Simulation summary

With CHGNet 0.3.0 (machine-learned potential), we obtain for In6TeO12 in R-3 a volume of 12.8 Å³/atom. Calculations on NaLaZr2O6 in Imm2 with r2SCAN yield a calculated density of 5.408 g/cc, a mean NN distance of 2.149 Å, an a of 5.808 Å, a b-axis length of 8.096 Å, a length of lattice vector c of 5.752 Å and a closest interatomic contact involving zirconium of 2.080 Å. With MACE-MPA-0 (machine-learned potential), we obtain for SnSiC2 in P3m1 (on the lattice of PbSiC2) a bulk modulus B0 of 104 GPa. Calculations on ScBi2TiO6 in R3 with r2SCAN+rVV10 yield a calculated band gap of 0.00 eV. Calculations on rutile hafnia with PBEsol (remark: without LO-TO splitting) yield a highest Γ-point phonon frequency of 799 cm^-1. Experiment gives HfO2 (monoclinic, P21/c) a highest zone-centre phonon of 774 cm⁻¹ (highest Raman-active mode, Raman spectroscopy). Calculations on InGaO3 in I4/mcm (under 7.5 GPa) with PBEsol yield a volume change of -4.200 %. With PBE+D3(BJ), we obtain for ordered CdSe0.5Te0.5 in R3m (remark: without LO-TO splitting) a highest Γ-point phonon frequency of 177 cm^-1. With LDA, we obtain for Au3Zn in R-3m a calculated density of 17.10 g/cc, a mean NN distance of 2.705 Å, an a of 2.874 Å, a length of lattice vector c of 26.71 Å and an average distance from the Au site to its 12 nearest neighbors of 2.848 Å. With PBEsol, we obtain for α-zinc phosphide (remark: doubtful: the gap is so narrow that the bands may be inverted) a CBM effective mass of 0.15 m_e. Calculations on ordered Hf0.75Zr0.25O2 in P-4m2 (+1.5% biaxial strain in (100), no Poisson relaxation) with PBE0@PBE yield a calculated minimum vertical band gap of 7.077 eV. Calculations on ZrNiSi2 in Pmn21 with PBE yield an a of 3.877 Å, a b-axis length of 5.717 Å, a length of lattice vector c of 5.226 Å, a calculated density of 5.910 g/cc, a mean NN distance of 2.465 Å and a smallest first-neighbour distance of silicon of 2.365 Å. Calculations on Sr6CN2S in P4/mmm with r2SCAN yield a volume of 25.0 Å³/atom. With PBE, we obtain for ordered Sc0.5In0.25Ga0.25N in P3m1 (P3m1 ordering, 20% unlike pairs) a volume of 14.3 Å³/atom. Calculations on Ga3AlN4 in P3m1 with PBE yield an a of 3.195 Å, a length of lattice vector c of 10.39 Å, a calculated density of 5.282 g/cc, a mean NN distance of 1.942 Å, a smallest first-neighbour distance of gallium of 1.957 Å and a first-shell Ga bond distance (max.) of 1.983 Å. Calculations on SnPt2S6 in P-31m (+1% biaxial strain in the (0001) plane) with PBE+D3(BJ) yield a (0001) out-of-plane strain of -1.405 %. Calculations on Ti in P6/mmm with r2SCAN yield a ⟨vF⟩ of 2.147 10⁵ m/s.